Computed values

According to r²SCAN, Hf2Ni deposited on GaSb(110) has an interface energy per unit area of 0.12 J m-2.
According to r²SCAN, TiRh3 deposited on diamond(001) has an interface energy per unit area of 3.65 J m-2.
According to r²SCAN, HfC deposited on α-Ga2O3(0001) has an interface energy per unit area of -2.45 J m-2.
According to r²SCAN, C49-TiSi2 deposited on BP(001) has an interface energy per unit area of 1.20 J m-2.
At the r²SCAN level, TiRe deposited on 4H-SiC(0001) shows an interface energy per unit area of 1.63 J m-2.
At the r²SCAN level, TiSi deposited on Ge(110) shows an interface energy per unit area of 1.13 J m-2.
According to r²SCAN, Na deposited on AlP(001) has an interface energy per unit area of 0.12 J m-2.
At the r²SCAN level, YB2 deposited on ZnO(0001) shows an interface energy per unit area of -4.59 J m-2.
According to r²SCAN, Na deposited on ZnO(10-10) has an interface energy per unit area of -0.76 J m-2.
At the r²SCAN level, Ti3Cu4 on c-BN(110) shows an interface energy per unit area of 2.40 J m-2.
At the r²SCAN level, RhSi deposited on Si(111), with Sb segregation shows an interface energy per unit area of 1.03 J m-2.
At the r²SCAN level, NbAu2 deposited on ZnO(0001) shows an interface energy per unit area of -0.01 J m-2.
At the r²SCAN level, CrP2 on α-Ga2O3(0001) shows an interface energy per unit area of 1.67 J m-2.
According to r²SCAN, VNi3 deposited on AlN(000-1) has an interface energy per unit area of 2.80 J m-2.
At the r²SCAN level, NbPd3 deposited on SiGe(110) shows an interface energy per unit area of 0.11 J m-2.
According to r²SCAN, CoSi2 on Si(111), with segregated Ba has an interface energy per unit area of 0.70 J m-2.